ordered Ba₂Sb₀.₂₅As₀.₇₅ in Amm2, no. 38
functional: r²SCAN
mean interatomic distance between antimony and its 9 nearest neighbouring atoms: 3.636 angstrom